Task: estimate the DFT-PBEsol result for the zinc blende ZnSe(110) surface (6.0 Å thick).
Answer: specific surface energy 0.45 J m-2
When the (110) surface of ZnSe (F-43m) is measured, the surface energy is 0.6 J/m² ((110) face, fracture energy, fracture experiments).

Task: estimate the DFT-PBE result for the SnNiTi2(100) surface (space group Ama2) (9.1 Å thick).
Answer: specific surface energy 1.23 J m-2